Simulation summary

Formula	Symmetry	Case	Theory	Result
4H-SiC	P63mc	Cl on C's site next to Sc on Si's site, 4H polytype, charge -1, spin 1/2, on the hexagonal site of C and the quasi-cubic site of Si, about C1 symmetry, nucleus: C with 4 Si at 1.83 to 1.90 Å, 1.83 Å from the atom with the most spin	HSE06	isotropic ¹³C hyperfine coupling a 29.4 MHz; axial ¹³C hyperfine coupling b (A∥ = a + 2b) 1.84 MHz; net spin on the atom (in its Voronoi cell) 0.030 electrons; net s spin on the atom (in its PAW sphere) 0.004 electrons; net p spin on the atom (in its PAW sphere) 0.004 electrons
cubic diamond (carbon)	-	(Ge_C + Mg_C) complex, charge -1, spin 1/2, about Cs symmetry, nucleus: C with 4 C at 1.52 to 1.55 Å, 4.27 Å from the atom with the most spin	DD-PBE0 on HSE06 geometries	isotropic ¹³C hyperfine coupling a 20.4 MHz; axial ¹³C hyperfine coupling b (A∥ = a + 2b) 1.19 MHz; net spin on the atom (in its Voronoi cell) 0.013 electrons